Calculated properties

| formula | system | functional | remark | result |
|---|---|---|---|---|
| antipolar orthorhombic Pbca ZrO2 with a germanium cation fraction of 6.25% | Zr30Ge2O64 SQS supercell, one configuration, matched to the polar phase's (001) plane at +1% biaxial strain, own lowest-energy orientation | r²SCAN+rVV10 | not checked against measurements | shortest lattice parameter of the pseudocubic cell 4.965 Å; intermediate pseudo-cubic cell parameter 5.093 Å; largest of the three pseudocubic cell lengths 5.349 Å |
| fluorinated β-Ga2O3(010), with 2.9 terminal F and 8.7 bridging F per nm² | etch step *GaF3 + HCl(g) → *GaF3-Cl + H (on 1 O) (HCl splitting its H-Cl bond), A_cell = 1.37 nm² | r²SCAN+rVV10 | not checked against measurements; the surface is metastable, as it has a lower form | energy change on adsorption of the intact reactant (negative if bound) -0.76 eV; energy of the same dissociation (from the separated reactants to its lowest product found, which may be bonded otherwise than in the equation) -1.10 eV |